PBEsol, fully quasi-harmonic predicts that rock-salt NbC [Fm-3m] has a mean linear thermal expansion coefficient at 300 K (full QHA, PBEsol) of 5.9 ppm/K. In the lab, it shows a linear thermal expansion coefficient of 6.6 10⁻⁶/K (B1 (NaCl), MC_x).
hybrid DFT (HSE06) predicts that CaBr₂O₄ [Fddd] has a theoretical smallest direct band-gap energy E_g,dir of 3.06 eV.
G0W0@r²SCAN predicts that Hg3SiO2F6 [P-3m1] has a lowest direct E_g^QP (G0W0 from r2SCAN) of 4.00 eV and a lowest direct bandgap relative to the fundamental bandgap (one-shot GW from r2SCAN) of 0.00 eV.
the Wannier-Mott model (on r²SCAN's masses and permittivity) gives RaCuTeF [P4/nmm] a Wannier-Mott exciton binding energy of 0.082 eV and a Wannier-Mott exciton radius of 14.5 angstrom.